Computed values

Calculations on V5W3 intermetallic (No. 65) with rVV10 yield a V/N of 15 Å³/atom.
With PET-OMAD-S+D3(BJ) (machine-learned potential), we obtain for Mg2Ga2S5 (magnesium gallium sulfide) (No. 164) a V/N of 19 Å³/atom.
Calculations on PdSnSe4 (C2/m) with r²SCAN+D3(BJ) yield a V/N of 23 Å³/atom.
With DFT-PBEsol, we obtain for Cd1 Cu4 S8 Sn2 Zn1 (No. 5) a V/N of 20 Å³/atom.
With SevenNet-0 (machine-learned potential), we obtain for As3 Be2 P1 Si2 (No. 6) a V/N of 19 Å³/atom.
With MACE-MPA-0 (machine-learned potential), we obtain for Np2TaRh9 (P-3m1) a V/N of 16 Å³/atom.
With SevenNet-l3i5 (machine-learned potential), we obtain for Ti2CoCu intermetallic (No. 99) (remark: doubtful: it relaxed to a cell whose proportions differ from the given one's by over 8%) a V/N of 14 Å³/atom.
Calculations on Mg1 S2 Se1 Te1 Zn3 (No. 6) with DFT-PBEsol yield a V/N of 23 Å³/atom.
With DFT-r2SCAN, we obtain for HfTi3S8 (hafnium titanium sulfide) (No. 166) a V/N of 21 Å³/atom.
With PET-OMat-S (machine-learned potential), we obtain for YNb2B6 (yttrium niobium boride) (No. 191) a V/N of 10 Å³/atom.
Calculations on CaIrSn3 (I4mm) with DFT-PBEsol yield a V/N of 25 Å³/atom.
With DFT-r2SCAN, we obtain for Ti3Fe5RuGe3 (titanium iron ruthenium germanide) (No. 44) a V/N of 12 Å³/atom.
With r²SCAN+rVV10+SOC, we obtain for Se1 Sn2 Te1 (No. 25) a V/N of 30 Å³/atom.
With PET-OMat-S (machine-learned potential), we obtain for Co5Ni7B4 (cobalt nickel boride) (No. 1) a V/N of 9 Å³/atom.
With DFT-PBEsol, we obtain for Ag2 Hg1 Se4 Si1 (No. 31) a V/N of 25 Å³/atom.
With DFT-PBEsol, we obtain for CaPt2 intermetallic (No. 194) a V/N of 18 Å³/atom.